DFT results

crystal, symmetry, case, method, isotropic ¹¹B hyperfine coupling a [MHz], axial ¹¹B hyperfine coupling b (A∥ = a + 2b) [MHz], quadrupole coupling eQVzz/h of ¹¹B [MHz], net spin on the atom (in its Voronoi cell) [electrons]
h-BN, P63/mmc, "Al on B's site next to a vacancy of N, at the measured lattice, charge 0, spin 1/2, about C2 symmetry, nucleus: B with 3 N at 1.44 Å, 2.47 Å from the atom with the most spin, mean of 2 alike", DD-PBE0 on HSE06 geometries, 14.3, 1.72, 3.75, 0.012